NaCuSe₂ (P2₁/c) by r2SCAN+rVV10 -> shear modulus 19 GPa, Young's modulus 50 GPa
Pr3SbO3 (C2/m) by the Bethe-Salpeter equation for an X-ray absorption spectrum (on r2SCAN's bands) (remark: at one of O's 3 sites) -> cross-section at the first peak of the O K edge by the Bethe-Salpeter equation 2.07 Mb